Calculated properties

- TiRuRhZn (P4mm), neutral Zn antisite on the Ru site (Zn_Ru), 32-atom host supercell, chemical potentials taken from the elemental phases: PBEsol formation energy 0.0 eV
- Ga5Al2As7 (I-4m2), neutral Al vacancy, 28-atom cell, from the pure elements: vdW-DF2 (remark: doubtful: it includes the strain energy of another functional's geometry) formation energy 2.8 eV